| compound | space group | system | functional | remark | result |
|---|---|---|---|---|---|
| Al2NP (11-20) surface | R3m, rhombohedral | 7.0 Å thin film | PET-OMat-S (machine-learned potential) | - | surface energy γ 0.49 J/m2 |
| 1T-TiSe2 | - | two-dimensional crystal, 2L | PBE+D3(BJ) | - | energy of cleavage 0.59 J/m2 |
| Si3H | P-3m1 | - | GLLB-SC | doubtful: the k-points may have missed a band edge, or a crossing of bands | CBM effective mass 0.34 m₀ |
| WMoN2 (100) surface | Imm2, orthorhombic | 7.2 Å thin film | r2SCAN+rVV10 | doubtful: it includes the strain energy of another functional's geometry | surface energy γ 2.41 J/m2 |
| Al2SbAs | Pmc2_1, orthorhombic | - | PET-OMAD-S (machine-learned potential) | - | E_form -0.26 eV atom⁻¹ |
| WN (10-10) surface | P6_3mc, hexagonal | 10.1 Å thin film | DFT-LDA | doubtful: it includes the strain energy of another functional's geometry | surface energy γ 1.83 J/m2 |
| SnPtS4 | P3m1, trigonal | N_S defect (site 2 of 4), N doping level: 25% | PBE+D3(BJ) | - | a 3.474 Å; c lattice constant 9.720 Å; doped-site bond distance d_avg, averaged over the 3 nearest neighbours 2.158 Å; relative variation of the volume per atom -17.29 % |
| TeCrO6 | Pm, monoclinic | two-dimensional crystal, 1 ML | HSE06 hybrid DFT | doubtful | ionisation energy 9.12 eV |